We ran optB88-vdW//rev-vdW-DF2 on the reaction Si3H8* → SiH3SiH2SiH2* + H* on Co/Si-terminated CoSi(100) precovered with 8.5 Cl per nm² (1.17 nm² cell) (remark: the same calculation in rev-vdW-DF2 missed its lab check on clean surfaces' barriers; the surface itself rearranges; the layer rearranges into a higher form than its reference, and a lower one may exist; it binds differently on the clean surface; the clean surface's value is doubtful) and found that its energy of the transition state less that on the clean surface, both relative to the gas is 3.61 eV.

When an In atom (bonded to 6 O; 3.85 Å from the defect) at interstitial H (charge -1; as a hydroxyl; nearest metals In at 2.2 Å, In at 2.5 Å, Zn at 2.5 Å, In at 2.9 Å and Zn at 3.2 Å) in amorphous indium-zinc oxide (2:1 In:Zn) is calculated with HSE06 on r²SCAN geometries (remark: such values missed their lab check, which had only other elements; a learned potential made the glass; it may ionize in a larger cell; metals trap two of the electrons, and in HSE06 such forms are almost never as stable as charge +1), the quadrupole coupling C_Q of ¹¹⁵In is 46 MHz.

We ran r²SCAN+rVV10 on a Cl atom (bonded to 2 In of the surface) of reacted HfCl4 (split into Cl3Hf (on In and O) and Cl (on In)) on clean bixbyite In₂O₃(111) surface (areal coverage of 0.56 per square nanometer) (remark: other products may be lower) and found that its shortest bond length Cl-In (to the surface) is 2.66 Å, its longest bond length Cl-In (to the surface) is 2.82 Å and its height above the adsorbate-free surface's top heavy atom is 0.8 Å.

When Si on Ga's site next to interstitial N in wurtzite GaN (space group P63mc) (in its lowest form at each charge) is calculated with DD-r²SCAN (remark: not checked against measurements), the relaxation volume (charge +1, Fermi level at the valence band top) is 7.2 Å³, the relaxation volume (charge +1, Fermi level at the conduction band bottom) is 13.2 Å³, the slope of the formation energy with tensile biaxial strain in the (001) plane (charge +1, Fermi level at the valence band top) is -122 meV/%, the slope of the formation energy with tensile strain under uniaxial stress along [100] (charge +1, Fermi level at the valence band top, minimum over orientations) is -67 meV/% and the slope of the formation energy with tensile strain under uniaxial stress along [100] (charge +1, Fermi level at the valence band top, maximum over orientations) is 12 meV/%.

When a Hf atom (bonded to 6 O at 1.99 to 2.59 Å and 1 H at 2.03 Å; bonded to the added H; 0.8 Å into the orthorhombic Hf0.5Zr0.5O2 from the interface) at an O vacancy with added 2 H (charge +2; at the interface) in a stack of o-Hf₀.₅Zr₀.₅O₂(100) on a-SiO₂ is calculated with HSE06 ΔSCF (remark: atoms' shifts narrowly missed their lab check; one small model of the interface; the alloy is an ordered stand-in; the frozen core made Hf's shifts 21% too large in test molecules), the core-level Hf 4f binding-energy shift (relative to the mean line inside the orthorhombic Hf0.5Zr0.5O2 without the defect) is 0.65 eV.

We ran HSE06 + transition-state theory with a kT/h prefactor on a Ga dangling bond (backed by three N) near the interface of SiO2 on GaN(1-100) (0.7 Å into the GaN from interface 2, total charge +1, reaction: Ga-H + H on an anion → bare Ga + H2) (remark: one path at one site in one model; not checked against measurements) and found that its log10 of the zero-point-corrected reverse rate per second (at 125 °C) is 9.6 and its log10 of the zero-point-corrected reverse rate per second (at 400 °C) is 11.2.

When selenium at a substitutional site next to tellurium at a substitutional site in Si-I (M_tot = 1 μ_B at q = +1, M_tot = 0 μ_B at q = 0) is calculated with r²SCAN + one-dimensional multiphonon theory with HSE06 coupling (remark: depends on the cell's size; other routes probably dominate; such values missed their lab check badly, and real capture can be far faster), the direct multiphonon capture cross-section at 300 K (electron capture at charge +1) is 1e-14 cm².

When the aqueous cleavage of the Si-O bond of Si(OH)3-OPO(OH)2 (a cluster model of phosphosilicate glass) by F⁻ with NH4⁺ (3 extra explicit H2O, [preassociated etchant] = 1 M, associative mechanism) is calculated with ωB97M-V/C-PCM//B3LYP-D4 (remark: this method missed its lab check), the Gibbs energy of the reactant complex relative to the separated reactants (25 °C) is -27.2 kJ/mol, the Gibbs energy of the first transition state relative to the separated reactants (Si-F forms, 25 °C) is 5.6 kJ/mol, the Gibbs energy of the intermediate relative to the separated reactants (adduct, 25 °C) is -44.5 kJ/mol, the Gibbs energy of the second transition state relative to the separated reactants (Si-O breaks, 25 °C) is -26.6 kJ/mol and the Gibbs energy of the product complex relative to the separated reactants (25 °C) is -47.6 kJ/mol.

When a bilayer of α-In2Se3-type Al2Se3 (fourfold side up) on α-In2Se3-type Al2Se3 (fourfold side down) in AbBcA AbCcA stacking (bottom-up stacking notation, uppercase anions) is calculated with r²SCAN+rVV10 (remark: not checked against measurements), the energy relative to AbBcA BcAaB stacking is 70.79 meV per unit cell and the interlayer spacing between the facing atomic planes is 3.936 Å.

We ran transition-state theory on rev-vdW-DF2//r²SCAN+rVV10 on the etch step (*N)2(*NH)Si(NH2) + HF(g) + NH3(g) → (*N)(*NH)SiF(NH2) + *NH + NH3(g) (HF breaking the Si-N back bond (to *N), with NH3 as the proton's relay) on amorphous Si3N4 with 4.3 NH2 and 4.3 NH per nm² (at the Si that starts bonded to N at 1.71, N at 1.71, N at 1.81 and N at 1.85 Å, whose 1.81 Å bond breaks, 1.16 nm² cell) (remark: r2SCAN+rVV10 missed its lab check on barriers; a lower path may exist; a proton is already shared or passed in the adsorbed state; its edge-sharing tetrahedra may be unusually reactive; one patch of a glass that a learned potential made; one site of one small amorphous model; the surface is metastable, as it has a lower form) and found that its log10 of the rate constant of crossing the barrier in s⁻¹ (from the adsorbed state, 25 °C) is -22.4, its log10 of the rate constant of crossing the barrier in s⁻¹ (from the adsorbed state, 250 °C) is -6.9 and its log10 of the rate constant of crossing the barrier in s⁻¹ (from the adsorbed state, 600 °C) is 1.4.

We ran PBEsol ΔSCF on r²SCAN+rVV10 geometries on an O atom (in OH; bonded to H, and to 3 Ta of the surface; one of 2 alike) of reacted H2O2 (split into 2 × OH (on Ta)) on bare Ta(110) (coverage 0.81 per nm²) (remark: not checked against measurements; other products may be lower) and found that its core-level O 1s binding-energy shift (relative to O bonded to H and O in gaseous H2O2, after adding the adsorbate-free surface's work function) is -3.19 eV.

We ran HISS on a near-interface O interstitial at HfO₂ on GaN(0001) (5.4 Å into the GaN from interface 2, the N face, (000-1), of GaN against HfO2, bonded to 4 Ga at charge +2, bonded to 2 Ga + 1 N at charge 0, Fermi level at the VBM of GaN, against O2 molecules) (remark: one site in one model; includes a wider rearrangement of the stack; the defect moves or rebonds away from this site; not checked against measurements) and found that its formation energy (charge +2) is -2.04 eV and its formation energy (charge +1) is -0.15 eV.

When a surface Ir atom (bonded to H, O and 9 Ir; 1.2 Å below the adsorbate-free surface's top heavy atom; one of 2 alike) beside reacted SiH3(NMe2) (split into C2H7NSi (on Ir and O), H (on Ir) and OH (with O from the slab, with no bond to the surface)) on Ir(111), with a quarter layer of O in fcc hollows (2×2) (coverage 0.98 per nm²) is calculated with PBEsol ΔSCF on r²SCAN+rVV10 geometries (remark: its lab check passed, but had no case like this; other products may be lower), the core-level Ir 4f7/2 binding energy (from the Fermi level, calibrated to one measured line) is 60.68 eV and the core-level Ir 4f7/2 binding-energy shift (relative to the substrate's own line) is -0.13 eV.

When the Rh(CH₂CHCH₂)(CH₂CHCH)* → Rh(CH₂CHCH₂)* + CH₂CHCH* step on a mixed Al/Rh-terminated RhAl(110) slab carrying 3.0 co-adsorbed I per nm² (A = 1.01 nm²) is calculated with rev-vdW-DF2 (remark: the barrier may be too high, as the path starts above the reactants' lowest state; the saddle has no imaginary mode on a rigid slab; the barrier may be too low, as DFT didn't follow the whole path), the Rh-C distance in the transition state (breaking bond) is 2.88 Å, the net Bader charge on the adsorbate in the transition state is -1.51 e and the zero-point correction to the forward barrier is -0.06 eV.

We ran HSE06 on r²SCAN geometries on a Zn atom (bonded to 4 O; 3.59 Å from the defect) at interstitial H (charge -1; as a hydroxyl; nearest metals Ga at 2.4 Å, Zn at 2.4 Å, Zn at 2.8 Å, Zn at 3.0 Å and Zn at 3.1 Å) in amorphous gallium-zinc oxide (1:5 Ga:Zn) (remark: such values missed their lab check; a learned potential made the glass; metals trap two of the electrons, and in HSE06 such forms are almost never as stable as charge +1; includes a lasting rearrangement of the glass) and found that its quadrupole coupling C_Q of ⁶⁷Zn is 21.8 MHz.

We ran DFT-r2SCAN on Mg solute at the (11-24)[1-100] STGB in hcp Ru (solute in place of Ru, solute density per area 3.1 nm⁻²) and found that its shortest Mg-Ru distance is 2.80 Å, its Bader charge of the Mg solute is 1.59 e and its expansion normal to the boundary, relative to the clean one is 0.10 Å.